With WC, we obtain for orthorhombic AgAsS in Pnma, #62 (on the lattice of CuAsS) a computed direct band gap of 0.397 eV.